Calculated properties

Y2Se2Te (No. 71) by LDA -> lowest zone-center optical phonon frequency (negative if imaginary) 36.35 cm^-1
LiFeBr4 (No. 82), at the lattice parameters of LiFeCl4 by HISS (remark: doubtful: it relaxed to a cell whose proportions differ from the given one's by over 8%) -> lowest zone-center optical phonon frequency (negative if imaginary) 42.43 cm^-1
Hf3SSe2Te3 (No. 156), (0001) in-plane biaxial strain of -4.5% by rVV10 -> lowest zone-center optical phonon frequency (negative if imaginary) 17.76 cm^-1
Y4AsP2Se (No. 10) by PET-OMat-S (machine-learned potential) -> lowest zone-center optical phonon frequency (negative if imaginary) 98.26 cm^-1